wurtzite-derived beryllium silicon nitride by r2SCAN+D4 => polycrystalline shear modulus G 191 GPa, polycrystalline elastic modulus E 452 GPa, Poisson coefficient ν in the isotropic approximation 0.186, C11 535 GPa, C12 127 GPa, C13 80.2 GPa
orthorhombic indium vanadate by rVV10 => polycrystalline shear modulus G 40.1 GPa, polycrystalline elastic modulus E 103 GPa, Poisson coefficient ν in the isotropic approximation 0.279, C11 192 GPa, C12 61.1 GPa, C13 68.9 GPa
marcasite-type iron diselenide [Pnnm, orthorhombic] by BLYP => polycrystalline shear modulus G 78.0 GPa, polycrystalline elastic modulus E 184 GPa, Poisson coefficient ν in the isotropic approximation 0.182, C11 187 GPa, C12 32.1 GPa, C13 62.5 GPa
BiCuOSe (bismuth copper oxyselenide) [P4/nmm, tetragonal] by RPBE => polycrystalline shear modulus G 24.1 GPa, polycrystalline elastic modulus E 64.5 GPa, Poisson coefficient ν in the isotropic approximation 0.339, C11 123 GPa, C12 50.1 GPa, C13 45.6 GPa; vs observed: Young's modulus = 76.5 GPa (tetragonal, ZrSiCuAs type), Poisson's ratio = 0.25